First-principles data

(101)-oriented alpha-cristobalite SiO2 with 4.9 Q3 Si-OH surface sites per nm², band of the bend of OH bonded to Si (mixed with the bend of CH bonded to two C and Hf; Si-O stretch of OH bonded to Si; the lower in wavenumber of 2 such; one mode per cell) at the reacting site before the step O-Hf(C5H5)2Cl* + H2O → O-Hf(C5H5)2(OH)* + HCl (earlier: HfCp2Cl2 binds at O-H and loses Cl as HCl), cell area 1.6 nm²
functional: r²SCAN+rVV10
share of the assigned vibration in the band: 48 %

fluorinated wz-ZnO(10-10), 11.9 F nm⁻², ligand transfer F* + TaCl5 → Cl* + TaFCl4, which hands Cl to a top Zn atom (originally bonded to 4 F and 1 O), 1.34 nm² surface cell
functional: r²SCAN+rVV10
remark: not checked against measurements; the surface is metastable, as it has a lower form
E_ads before reaction (negative = bound): -1.80 eV
overall reaction energy, separated reactants to separated products: -0.85 eV
reaction energy from the separated reactants to the adsorbed products, before desorption: -2.07 eV
E_des(product): 1.22 eV

rutile tin(IV) oxide, Tc_Sn, ground-state configuration in each charge state
functional: HSE06
remark: not checked against measurements
(2+/+) level relative to the valence band maximum: 0.86 eV
pressure coefficient of the (+2/+1) transition level relative to the valence band maximum: 3 meV/GPa
d[EC − ε(+2/+1)]/dP: 52 meV/GPa

a-InGaZnO4 (low density, 5.24 g/cc), O atom (of those within 4 Å) whose 1s level changes most at an O vacancy (charge +2)
functional: LAK on r²SCAN geometries
remark: such values missed their lab check; a learned potential made the glass; some sites aren't minima in HSE06; most sites include a lasting rearrangement of the glass
average absolute ¹⁷O quadrupole coupling constant C_Q for the 4 sites where O is bonded to 2 In and 1 Zn: 4.46 MHz

hydroxylated (-111) face of monoclinic-phase HfO2 bearing 2.3 terminal and 2.3 bridging OH groups per square nanometer, Hf atom (in C9H16HfN2; bonded to 2 N and 6 C, and to 2 O of the surface) of the adsorbed product of the step O-Hf(C5H5)(NMe2)2* + O → O-Hf(C5H5)(NMe2)(NMeCH2)* + OH (earlier: HfCp(NMe2)3 binds at O-H and loses NMe2 as HNMe2), adsorption density 0.76 nm⁻²
functional: r²SCAN ΔSCF on r²SCAN+rVV10 geometries
remark: its lab check passed, but had no case like this; its calibration, in a metal, may not carry over; the product may have lower forms; less sure for a transition metal in a compound
Hf 4f7/2 binding energy (referenced to the vacuum level of the adsorbate-free surface, calibrated to one measured line): 20.93 eV

β-carborundum, (Te_Si–V_Si) defect complex, minimum-energy geometry along the jump path
functional: HSE06
remark: depends on the cell's size; not checked against measurements
Ω_rel at q = 0: -2.9 Å3

defect-free single crystal of body-centered cubic Mo, tensile strain along the normal of (431), 0 K, laterally clamped with no shear, minimum cell that admits no slip
functional: r²SCAN
remark: not checked against measurements
ideal tensile strength σ_max (peak normal stress): 44.9 GPa

the reaction Pt(CH3)2(cod)(g) + 2 HCHO(g) → Pt(s) + 5 C2H2(g) + 2 CO(g) + 6 H2(g), cod: 1,5-cyclooctadiene
functional: optB88-vdW//rev-vdW-DF2
remark: this method missed its lab check, putting depositions too far uphill
E_elec(products) − E_elec(reactants): 13.02 eV
Gibbs free energy of reaction at 200 °C and 1 bar partial pressure of each gas: 4.47 eV
Gibbs free energy of reaction at 300 °C and 1 bar partial pressure of each gas: 3.02 eV
Gibbs free energy of reaction at 400 °C and 1 bar partial pressure of each gas: 1.55 eV

initially bare Ge(100), with buckled dimers (p(2×2)), then modified (added Cl: 6.3 per nm²), recoil ejection of GeCl from the surface, kick along the outward normal to the group GeCl as a whole, which has 3 Ge-Ge bonds to the surface and whose Ge lies 2.03 Å below the highest atom, 1.28 nm² cell at 0 K
functional: r²SCAN molecular dynamics
remark: not checked against measurements
outward E_kin of GeCl after escape (estimate for 6.591 eV recoil): 0.37 eV
outward E_kin of GeCl after escape (estimate for 7.049 eV recoil): 1.23 eV

interstitial H in amorphous In-Ga oxide (In:Ga = 1:5), 180-atom sample no. 2
functional: HISS + transition-state theory with r²SCAN prefactors
remark: a learned potential made the glass; the activation energy is too high, to judge by measurements
log10 D (cm²/s) at 100 °C, EF at the CBM, with trapping in charge state -1: -22.9
log10 D (cm²/s) at 200 °C, EF at the CBM, with trapping in charge state -1: -18.5
log10 D (cm²/s) at 300 °C, EF at the CBM, with trapping in charge state -1: -15.6
log10 D (cm²/s) at 400 °C, EF at the CBM, with trapping in charge state -1: -13.5

RuCp2 adsorbed on bare β-Si3N4(10-10), molecularly adsorbed at 0.76 per nm²
functional: ωB97M-V//r²SCAN+rVV10
remark: not checked against measurements
electronic adsorption energy ΔE_ads, exothermic negative: -1.94 eV

HfZrO4 (hafnium zirconate) (Pc), (Y_Zr–V_O) defect complex, on the O sublattice with 1 Hf and 2 Zr neighbours, average bond length 2.11 Å, total magnetization 0 μB for q = -1 and 1 μB for q = -2, in a metastable structure at q = -1
functional: r²SCAN + one-dimensional multiphonon theory with HSE06 coupling
remark: one charge is never the lowest (negative U); the pair isn't bound at some charges; from an extrapolated curve; such values missed their lab check badly, and real capture can be far faster
electron capture cross-section σn at 300 K via direct multiphonon emission, defect charge q = -1 before capture: 4.9e-20 cm²

NbN (P-6m2), Au migration by the vacancy mechanism, on N's site, paired with a vacancy of N, rich limits set by the pure elements or spontaneous vacancies, ignoring other compounds
functional: RPBE on r²SCAN geometries
remark: the same calculation in r2SCAN missed its lab check; diffusion in real samples may be far faster
diffusion activation energy at the equilibrium vacancy concentration under Nb-rich conditions: 4.12 eV
diffusion activation energy at the equilibrium vacancy concentration under N-rich conditions: 6.03 eV

S impurity at the (10-13) symmetric tilt boundary with [1-210] tilt axis in hexagonal close-packed Ru, solute concentration at the boundary of 1 atom/0.67 nm²
functional: RPBE
remark: the same calculation in r2SCAN missed its lab check
solute binding energy at the most stable site relative to a substitutional site in bulk Ru, negative if bound: -1.25 eV

amorphous In-Ga-Zn-O (In:Ga:Zn = 1:1:2), O atom (bonded to 2 Ga and 1 Zn; 2.60 Å from the defect) at interstitial H (charge +1; as a hydroxyl; nearest metals Ga at 2.5 Å, In at 2.6 Å, In at 2.7 Å, Ga at 2.9 Å and Zn at 3.0 Å)
functional: r²SCAN
remark: not checked against measurements; a learned potential made the glass; without the cell's charged background, about 0.2 eV higher per unit of positive charge; with the core hole its sign may differ
initial-state O 1s core-level binding energy shift relative to the O average in the defect-free film: 0.26 eV
initial-state O 1s core-level binding energy shift relative to the same atom in the defect-free structure: 0.00 eV

Mo at the Rh(111)/TiN(111) coincidence interface with N-terminated TiN, 1 solute per 1.00 nm², 16:13 surface unit cell match, twist angle 13.9°, TiN strain -0.4% and -0.4%
functional: PBEsol
remark: the same calculation in r2SCAN missed its lab check; an idealized interface, with no sites tried inside the TiN
Rice-Wang change in work of separation per solute atom, solute on the Rh fracture surface (negative if embrittling): 0.45 eV